PbTe in P63/mmc (uniaxially strained by +2% along [0001], zero transverse strain) was studied in PBEsol0, where its computed smallest direct gap equals 1.155 eV and its median energy of the optical transitions equals 3.221 eV. Measurements on unstrained PbTe (rocksalt, Fm-3m) find a smallest direct gap of 0.32 eV (300 K).

MgGeTeO6 in P312 (constrained to the CdGeTeO6 lattice) was studied in SCAN, where its computed smallest direct gap equals 3.166 eV.

Within HSE06, TcNa2RbO4 in I-4 is found to have a computed smallest direct gap of 2.485 eV.

Within r2SCAN50, CdK2Ge in Cmcm (external pressure of 3 GPa) is found to have a computed smallest direct gap of 2.440 eV.

GaTlSSe in P3m1 was studied in r2SCAN+D3(BJ), where its computed smallest direct gap equals 0.436 eV.

Within r2SCANh, Bi2Ba2O5 in P21/c is found to have a computed smallest direct gap of 3.000 eV.

Pb3O4 in Pbam (uniaxially strained by +0.5% along [100]) was studied in HSE06, where its computed smallest direct gap equals 2.642 eV and its hole mass (harmonic mean over directions) equals 0.695 m_e.

Within HSE06@PBE, Mo2W2SSe7 in P3m1 is found to have a computed smallest direct gap of 1.202 eV.

C13H12Cl2N2OZn in P-1 was studied in HSE06+D3, where its computed smallest direct gap equals 3.076 eV.

Ba3As2Sb in P-62m was studied in GW (G₀W₀@r2SCAN), where its computed smallest direct gap equals 1.320 eV.

Within TASK, Ca2SOCl2 in C2 is found to have a computed smallest direct gap of 3.779 eV.

Within PBE0, ilmenite NbLiO3 (under +5.4% shear between [1-100] and [0001]) is found to have a computed smallest direct gap of 6.342 eV. As measured, unstrained NbLiO3 (R3c) has a smallest direct gap of 3.9 eV (single crystal, 298 K, direct transition).